Computed values

The Cu(Ir) defect in IrB (Cmcm, orthorhombic) (1 in 16) was studied in PET-OMat-S (machine-learned potential), where its substitution energy E_sub equals 1.92 eV.